DFT results

Q: What does rVV10 give for a neutral Ge-on-Ga antisite in Ca5GaGe2 (space group I4/mcm) (32-atom cell, from the pure elements) (remark: doubtful: it includes the strain energy of another functional's geometry)?
A: The formation energy E_f is -0.75 eV.

Q: What does LDA give for a neutral potassium vacancy (next to 1 Sb) in K2Ca2SbBi (space group P4mm) (24 atoms per supercell, pure elements as reference) (remark: doubtful: it includes the strain energy of another functional's geometry)?
A: The formation energy E_f is 2.31 eV.

Task: estimate the r²SCAN result for a neutral ruthenium vacancy in RuNi6Zn (space group P4/mmm) (32 atoms per supercell, pure elements as reference) (remark: doubtful: the cells may be in different spin or electronic states, so their differences needn't come from the stated change).
Answer: formation energy E_f -0.32 eV

Task: estimate the MACE-MPA-0 (machine-learned potential) result for a neutral yttrium vacancy (11-fold site) in Y6AlSb2 (space group P-62m) (27 atoms per supercell, pure elements as reference).
Answer: formation energy E_f 1.67 eV

Task: estimate the r2SCAN+SOC result for a neutral magnesium vacancy in MgTiPt6 (space group P4/mmm) (32 atoms per supercell, pure elements as reference) (remark: doubtful: it includes the strain energy of another functional's geometry).
Answer: formation energy E_f 3.32 eV

Q: What does r2SCAN+D3(BJ) give for a neutral palladium vacancy (8-fold site) in Pd3AgCu2 (space group P4/mmm) (24 atoms per supercell, pure elements as reference)?
A: The formation energy E_f is 1.46 eV.

Q: What does PBEsol give for a neutral sulfur vacancy (site 2 of 5) in a sheet of WMo2S5Te (27 atoms per supercell, pure elements as reference)?
A: The formation energy E_f is 3.14 eV.

Task: estimate the SG4 result for a neutral aluminum vacancy in Y4Zn3Al (space group Pmmm) (32 atoms per supercell, pure elements as reference) (remark: doubtful: it includes the strain energy of another functional's geometry).
Answer: formation energy E_f 1.66 eV